* scheelite scandium vanadate, point defect Se_V, 1 out of 8: LDA+U total magnetization of the cell 1 Bohr magnetons, max. atomic spin moment m_s 0.656 Bohr magnetons
* H₆AlO₄Br (C2/c, No. 15), point defect Te_Br, 1 out of 4: GGA-PBEsol total magnetization of the cell 1 Bohr magnetons, max. atomic spin moment m_s 0.360 Bohr magnetons
* LaTaO4 (Cmc21), Pd substituting for Ta, 12.5% Pd: SOGGA total magnetization of the cell 1 Bohr magnetons
* h-tungsten(VI) oxide (P6₃/mcm, No. 193), point defect N_O (next to 1 W), 1 out of 18: SCAN+rVV10 total magnetization of the cell 1 Bohr magnetons, max. atomic spin moment m_s 0.533 Bohr magnetons
* iron silicide Fe₅Si₃ (P6₃/mcm, No. 193), point defect Ga_Fe (15-fold site), 1 out of 20: HSEsol (remark: doubtful) total magnetization of the cell 39.92 Bohr magnetons
* beta-ytterbium borate, point defect Si_B, 1 out of 8: GGA-PBEsol (remark: 4f levels left out; 4f moments left out) total magnetization of the cell 1 Bohr magnetons, max. atomic spin moment m_s 0.251 Bohr magnetons
* InGaP2 (R-3m), neutral In vacancy, 32-atom cell: GGA-PBEsol (remark: doubtful: the moment doesn't fit the electron count, so bands are partly filled on this k-mesh) total magnetization of the cell 0.555 Bohr magnetons, max. atomic spin moment m_s 0.058 Bohr magnetons
* ordered Mg₀.₅Cd₀.₂₅Zn₀.₂₅Te (I4̄2m, No. 121), neutral point defect V_Cd, 32-atom host supercell: PBEsol+D3(BJ) (remark: doubtful: the moment doesn't fit the electron count, so bands are partly filled on this k-mesh) total magnetization of the cell 1.498 Bohr magnetons, max. atomic spin moment m_s 0.354 Bohr magnetons
* ordered Li₂S₀.₅Se₀.₅ (P4/mmm, No. 123), point defect P_S, 1 out of 4: GGA-PBEsol total magnetization of the cell 1 Bohr magnetons, max. atomic spin moment m_s 0.363 Bohr magnetons
* cubic silicon nitride, point defect Nb_Si (6-fold site), 4.17% Nb-doped: GGA-PBEsol total magnetization of the cell 1 Bohr magnetons, max. atomic spin moment m_s 0.475 Bohr magnetons
* cubic K3Bi (Fm-3m), neutral Cu interstitial, 32-atom cell: AM05 (remark: doubtful) total magnetization of the cell 0.001 Bohr magnetons, max. atomic spin moment m_s 0.000 Bohr magnetons
* LiCa₄B₃N₆ (Im3̄m, No. 229), neutral point defect V_B, 28-atom host supercell: r2SCAN+D3(BJ) total magnetization of the cell 1 Bohr magnetons, max. atomic spin moment m_s 0.320 Bohr magnetons
* MgSnPAs (I212121), Ge substituting for As, 1 in 8: DFT-LDA (remark: doubtful) total magnetization of the cell 0.010 Bohr magnetons, max. atomic spin moment m_s 0.003 Bohr magnetons
* zinc-blende Si₀.₅Ge₀.₅ (F4̄3m, No. 216), point defect Na_Si, 1 out of 27: r2SCAN+rVV10 (remark: doubtful) total magnetization of the cell 1 Bohr magnetons
* SiBiTe₃, neutral point defect V_Si in a sheet, 30-atom host supercell: DFT-LDA (remark: doubtful: the moment doesn't fit the electron count, so bands are partly filled on this k-mesh) total magnetization of the cell 0.932 Bohr magnetons, max. atomic spin moment m_s 0.069 Bohr magnetons
* indium gallium aluminum nitride In₂Ga₂Al₃N₇ (Cm, No. 8), point defect Mg_Al (site 3 of 3), 1 out of 6: TASK (remark: doubtful: the moment doesn't fit the electron count, so bands are partly filled on this k-mesh) total magnetization of the cell 0.813 Bohr magnetons, max. atomic spin moment m_s 0.126 Bohr magnetons
* ordered Mg₀.₅Cd₀.₂₅Hg₀.₂₅Te (I4̄, No. 82), point defect Sb_Te, 1 out of 16: HSE06 hybrid DFT (remark: doubtful) total magnetization of the cell 1 Bohr magnetons, max. atomic spin moment m_s 0.289 Bohr magnetons
* HfSeH₂ (R3m, No. 160), neutral point defect V_H (site 2 of 2), 32-atom host supercell: N12 (remark: doubtful) total magnetization of the cell 0.244 Bohr magnetons, max. atomic spin moment m_s 0.033 Bohr magnetons
* barium vanadium oxide Ba₂V₃O₉ (P2₁, No. 4), point defect Nb_V (site 3 of 3), 1 out of 6: TASK total magnetization of the cell 2 Bohr magnetons, max. atomic spin moment m_s 1.894 Bohr magnetons
* NiZnGeO₄ (Cmcm, No. 63), point defect F_O (3-fold site), 12.5% F-doped: r2SCAN+SOC (remark: not the ground state) total magnetization of the cell 3.011 Bohr magnetons, max. atomic spin moment m_s 1.686 Bohr magnetons, maximum absolute local orbital moment 0.084 Bohr magnetons
* Ni3In (P63/mmc), Cd substituting for In, 1 in 6: HSE06 hybrid DFT (remark: doubtful) total magnetization of the cell 12.37 Bohr magnetons
* LiLa₂AuO₂Se₂ (P4̄m2, No. 115), neutral point defect Se_Au, 32-atom host supercell: r2SCAN meta-GGA total magnetization of the cell 1 Bohr magnetons, max. atomic spin moment m_s 0.246 Bohr magnetons
* K₂MnGeF₆ (R3̄, No. 148), point defect Al_Ge, 1 out of 4: r2SCAN meta-GGA (remark: doubtful) total magnetization of the cell 21 Bohr magnetons
* Na2ScCrSe4 (P2/m), neutral Na vacancy (site 2 of 2), 32-atom cell: GGA-PBEsol (remark: doubtful: the moment doesn't fit the electron count, so bands are partly filled on this k-mesh) total magnetization of the cell 11.3 Bohr magnetons, max. atomic spin moment m_s 2.864 Bohr magnetons